DFT results

the tetragonal BaLa2MnO5(101) surface in I4/mcm was studied in r2SCAN+U, where its γ_surf equals 1.06 J m-2.

the trigonal TcTiZr(01-11) surface in P3m1 was studied in PBEsol, where its γ_surf equals 2.04 J m-2.

the tetragonal SiVZr(111) surface in P4/nmm was studied in PBEsol, where its γ_surf equals 2.43 J m-2.

Within r2SCAN, the orthorhombic O40Pb7PdTi16(102) surface in Amm2 is found to have a γ_surf of 0.73 J m-2.